Q: What does PBEsol on r2SCAN geometries give for an interstitial Co atom (Co(i)) in Ti5Si3 (pentatitanium trisilicide) (P6_3/mcm, hexagonal) (remark: not checked against measurements)?
A: The solution energy of Co relative to bulk Co is 0.35 eV.

Task: estimate the r2SCAN+rVV10 on rescaled r2SCAN geometries result for interstitial B in Cu (Fm-3m) (most stable site, B next to 6 Cu, B taken from α-rhombohedral B) (remark: the same calculation in r2SCAN missed its lab check on heats of solution).
Answer: energy of solution ΔE_sol (ZPE not included) 1.76 eV